DFT results

outward migration of hydrogen at the Rh(211) stepped surface, 1.4 H atoms/nm², from its most stable site 2.15 to 4.3 Å deep to that up to 2.15 Å deep by r2SCAN+rVV10 on rescaled rev-vdW-DF2 geometries (remark: the same calculation in rev-vdW-DF2 missed its lab check; the slab may have a lower magnetic state) -> overall activation energy (no ZPE) 0.43 eV